{"formula": "Cd2HfO4", "sg": "C2/m, monoclinic", "case": "+0.75% (001) biaxial strain", "xc": "DD-RSH-CAM", "computed band gap [eV]": 4.25}
{"formula": "EuSi2", "sg": "P6/mmm", "xc": "M06-SX", "remark": "not the ground state", "computed band gap [eV]": 0.00}
{"formula": "Y2ZnGa", "sg": "Amm2", "xc": "vdW-DF-cx", "computed band gap [eV]": 0.00}
{"formula": "Ta2Mo", "sg": "C2/m, monoclinic", "xc": "HSE", "computed band gap [eV]": 0.00}
{"formula": "Zn4S3Te", "sg": "Pmm2, orthorhombic", "xc": "RS-DDH", "computed band gap [eV]": 2.57}
{"formula": "Ta4Mo", "sg": "R-3m", "xc": "LAK", "computed band gap [eV]": 0.00}
{"formula": "SiCl4", "sg": "C2/c", "case": "at 3 GPa", "xc": "HSE06+D3(BJ)", "computed band gap [eV]": 7.21}
{"formula": "In5PSb4", "sg": "R3m, rhombohedral", "case": "-1.5% (0001) biaxial strain", "xc": "HSE", "computed band gap [eV]": 0.00}
{"formula": "CaPdLiZn", "sg": "R3m, rhombohedral", "xc": "r²SCAN", "computed band gap [eV]": 0.00}
{"formula": "B7AlN4P4", "sg": "P3m1, trigonal", "xc": "HSE", "remark": "doubtful", "computed band gap [eV]": 0.44}
{"formula": "Ag2SnSTe2", "sg": "P3m1", "xc": "HSE", "computed band gap [eV]": 0.00}
{"formula": "SrPd2In", "sg": "P6_3/mmc, hexagonal", "case": "uniaxial [11-20] strain of -1%", "xc": "HSEsol", "computed band gap [eV]": 0.00}
{"formula": "SbP3", "sg": "R32, rhombohedral", "case": "keeping the AsP3 lattice", "xc": "LDA", "computed band gap [eV]": 0.00}
{"formula": "Ge2O3", "sg": "R-3", "xc": "HISS", "computed band gap [eV]": 4.30}
{"formula": "Mn3HgSe2Te2", "sg": "P3m1, trigonal", "xc": "HSE12", "remark": "not the ground state", "computed band gap [eV]": 1.31}
{"formula": "InAlPAs", "sg": "R3m, rhombohedral", "xc": "LDA", "computed band gap [eV]": 1.22}
{"formula": "ScTiO", "sg": "P4/nmm", "xc": "PBEsol+DMFT", "computed band gap [eV]": 0.00}
{"formula": "MnIr2Ga", "sg": "Fm-3m, cubic", "xc": "LDA", "computed band gap [eV]": 0.00}
{"formula": "HfTaPdSb3", "sg": "I2_12_12_1, orthorhombic", "xc": "HISS", "computed band gap [eV]": 0.00}
{"formula": "ScGe2SbSe4S", "sg": "Cm", "xc": "HSE", "computed band gap [eV]": 1.04}
{"formula": "Ta4Pt", "sg": "I4/m", "xc": "r²SCAN", "computed band gap [eV]": 0.00}
{"formula": "NaSbOCl4", "sg": "C2/m, monoclinic", "xc": "HSE06+D3(BJ)", "computed band gap [eV]": 3.01}
{"formula": "AsOF", "sg": "P-1, triclinic", "case": "at 2 gigapascals", "xc": "PBEsol+D3", "computed band gap [eV]": 3.26}
{"formula": "CsLi2As", "sg": "Pmmn, orthorhombic", "xc": "GGA-PBEsol", "computed band gap [eV]": 0.77}